PW91 gives Cl_O (site 1 of 2) in tetragonal ordered Hf0.5Zr0.5SiO4 [I-4] (1/16 substitution) a M_tot per cell of 1 μB and a maximum local spin moment of 0.542 μB.
DFT (r2SCAN) predicts that Cu_i× in rhombohedral CaCN2 [R-3m] (supercell of 52 atoms) has a M_tot per cell of 1 μB and a maximum local spin moment of 0.039 μB.
DFT (PBE) predicts that Va_In× (site 2 of 3) in rhombohedral ordered In1.5Ga0.5O3 [R3] (supercell of 40 atoms) has a M_tot per cell of 3 μB and a maximum local spin moment of 0.468 μB.
DFT (PBE) gives Sb_Te in a sheet of WSTe (Sb doping level: 14.3%) (remark: doubtful: the moment doesn't fit the electron count, so bands are partly filled on this k-mesh) a M_tot per cell of 0.555 μB and a maximum local spin moment of 0.051 μB.
DFT (PBEsol) gives a neutral Mg vacancy (site 1 of 3) in MgZnO2 [P3m1] (36-atom cell) (remark: doubtful: the moment doesn't fit the electron count, so bands are partly filled on this k-mesh) a M_tot per cell of 1.502 μB and a maximum local spin moment of 0.344 μB.
WC gives Co_Li in tetragonal InLiO [P4/mmm] (Co doping level: 25%) a M_tot per cell of 0.999 μB and a maximum local spin moment of 0.907 μB.
DFT (PBE) predicts that Sn_Ni (site 2 of 2) in rhombohedral MgNi4S8 [R-3m] (1/8 substitution) has a M_tot per cell of 3.043 μB and a maximum local spin moment of 1.148 μB.
hybrid DFT (HSE06) gives P_S in trigonal CaBe2CS [P3m1] (ε_biaxial = +1.2%, strain plane (0001) in the ordered-cell basis, doping level 1/6) (remark: doubtful) a M_tot per cell of 0.000 μB and a maximum local spin moment of 0.000 μB.
DFT (PBE) predicts that C_N in AlN (C doping level: 6.25%) has a M_tot per cell of 0.999 μB and a maximum local spin moment of 0.278 μB.
DFT-LDA predicts that Va_In× in trigonal ordered In0.25Ga0.75Se [P3m1] (supercell of 32 atoms) (remark: doubtful: the moment doesn't fit the electron count, so bands are partly filled on this k-mesh) has a M_tot per cell of 0.559 μB and a maximum local spin moment of 0.112 μB.
DFT (PBEsol) gives Va_Zr× (site 1 of 2) in orthorhombic ordered Hf0.25Zr0.75O2 [Amm2] (supercell of 24 atoms) (remark: doubtful) a M_tot per cell of 0.064 μB and a maximum local spin moment of 0.046 μB.
DFT (PBEsol) predicts that Va_W× in a sheet of WSeTe (supercell of 36 atoms) (remark: doubtful: the moment doesn't fit the electron count, so bands are partly filled on this k-mesh) has a M_tot per cell of 2.111 μB and a maximum local spin moment of 0.130 μB.
DFT (PBE) gives Mn substituting for Co (4-fold site) in Co3O4 [I41/amd] (1 in 12) (remark: doubtful: the cells may be in different spin or electronic states, so their differences needn't come from the stated change) a M_tot per cell of 14 μB and a maximum local spin moment of 4.074 μB.
PBE+D3(BJ) predicts that Br_Se (site 6 of 6) in trigonal ordered GaTe0.25Se0.75 [P3m1] (1/18 substitution) (remark: doubtful) has a M_tot per cell of 0.121 μB and a maximum local spin moment of 0.009 μB.
DFT (PBE) predicts that Sr_La in pyrochlore La2Ti2O7 (1/8 substitution) (remark: doubtful: the moment doesn't fit the electron count, so bands are partly filled on this k-mesh) has a M_tot per cell of 0.568 μB and a maximum local spin moment of 0.050 μB.
r2SCAN+D3(BJ)-ATM predicts that Sn_Sb (site 1 of 3) in trigonal ordered InAs0.5Sb0.5 [P3m1] (1/9 substitution) (remark: doubtful) has a M_tot per cell of 0.337 μB and a maximum local spin moment of 0.032 μB.
DFT (PBE) gives a neutral Cd vacancy in CdScInO4 [R3m] (28-atom cell) a M_tot per cell of 2 μB and a maximum local spin moment of 0.441 μB.
PBE+D3(BJ) gives Nb_Zr in trigonal ZrSnS4 [P-3m1] (Nb doping level: 16.7%) (remark: doubtful: the moment doesn't fit the electron count, so bands are partly filled on this k-mesh) a M_tot per cell of 0.625 μB and a maximum local spin moment of 0.265 μB.
DFT (PBE) gives Si substituting for Bi in a sheet of Bi2Te3 (12.5% Si) (remark: doubtful: the moment doesn't fit the electron count, so bands are partly filled on this k-mesh) a M_tot per cell of 0.778 μB and a maximum local spin moment of 0.129 μB.
TPSS predicts that N_C in a sheet of C (1/32 substitution) (remark: doubtful: the moment doesn't fit the electron count, so bands are partly filled on this k-mesh) has a M_tot per cell of 0.556 μB and a maximum local spin moment of 0.067 μB.
DFT (PBE) predicts that Va_Al× (site 1 of 3) in monoclinic ordered In0.4Al0.6As0.8Sb0.2 [Cm] (supercell of 30 atoms) (remark: doubtful: the moment doesn't fit the electron count, so bands are partly filled on this k-mesh) has a M_tot per cell of 1.446 μB and a maximum local spin moment of 0.184 μB.
r2SCAN+rVV10 predicts that Mn_Ni in L12-ordered NiPt3 (1/8 substitution) (remark: doubtful) has a M_tot per cell of 15.06 μB.
r2SCAN+D3(BJ) predicts that P_Se (site 5 of 5) in trigonal ordered MoS0.75Se1.25 [P3m1] (P doping level: 20%) (remark: doubtful) has a M_tot per cell of 0.429 μB and a maximum local spin moment of 0.211 μB.
DFT-LDA gives Nb_Ge× (site 1 of 2) in tetragonal ScGe2NbO8 [I-4] (supercell of 24 atoms) a M_tot per cell of 1 μB and a maximum local spin moment of 0.333 μB.
PBE+D3 gives C_N (site 2 of 4) in monoclinic Si2GeN4 [P21/m] (1/16 substitution) a M_tot per cell of 1 μB and a maximum local spin moment of 0.391 μB.
DFT (PBE) gives Au_Cd (site 3 of 4) in rhombohedral ordered CdS0.25Se0.75 [R3m] (Au doping level: 6.25%) (remark: doubtful: the moment doesn't fit the electron count, so bands are partly filled on this k-mesh) a M_tot per cell of 0.538 μB and a maximum local spin moment of 0.116 μB.
DFT (PBEsol) gives Va_Al× (4-fold site) in monoclinic Al4GeO8 [C2/m] (supercell of 26 atoms) a M_tot per cell of 3 μB and a maximum local spin moment of 0.538 μB.
DFT (PBE) predicts that P substituting for Te in a sheet of PtTe2 (7.14% P) (remark: doubtful: the moment doesn't fit the electron count, so bands are partly filled on this k-mesh) has a M_tot per cell of 0.500 μB and a maximum local spin moment of 0.065 μB.
PBE+D3(BJ) gives a neutral Te-on-Bi antisite (site 1 of 3) in BiSbTe2 [P3m1] (36-atom cell) (remark: doubtful) a M_tot per cell of 0.194 μB and a maximum local spin moment of 0.023 μB.
DFT (PBE) predicts that Va_Al× (site 2 of 2) in trigonal ScGaAlN3 [P3m1] (supercell of 36 atoms) (remark: doubtful: the moment doesn't fit the electron count, so bands are partly filled on this k-mesh) has a M_tot per cell of 2.749 μB and a maximum local spin moment of 0.340 μB.
r2SCAN+rVV10 predicts that F_O (next to 1 W) in tetragonal WO3 [P-421m] (1/24 substitution) (remark: doubtful) has a M_tot per cell of 0.333 μB and a maximum local spin moment of 0.019 μB.
PW91 predicts that Va_Ga× in trigonal ordered CuGa0.5In0.5O2 [P-3m1] (supercell of 32 atoms) has a M_tot per cell of 3 μB and a maximum local spin moment of 0.215 μB.